Computed values

r2SCAN predicts that a neutral Cu vacancy defect in CuNbTe2 (P21/m) (Cu-rich) has an energy of formation with atoms fixed at their unrelaxed positions of 0.09 eV and a total moment difference (final − initial) of 0.0 μ_B.
r2SCAN predicts that orthorhombic MgGeN2(1 1 0) (MgN-terminated, with Mg beneath) has an occupied surface-state energy relative to the VBM of 1.21 eV, a depth of empty surface states below the conduction band minimum of 0.74 eV and a direction-averaged surface stress (tensile positive) of 1.2 N/m.
HSE06 gives a F substitutional on Se in Cd4BeSe5 (I-4) (Wyckoff position 8g (0.09, 0.82, 0.78)) a transition level (-1/+1) above Ev of 1.68 eV and a transition level (-1/+1) below Ec of 0.30 eV.
r2SCAN predicts that AgPdGaO4(1 1 0) (Imma) (terminated by half a plane of Ag, with 2 O beneath, from the bulk band edges) has an ionization potential (IP) of 5.62 eV.